orthorhombic CaCu3Zn2 (space group Cmmm), (010) in-plane biaxial strain of -3% / WC / calculated bandgap: 0.00 eV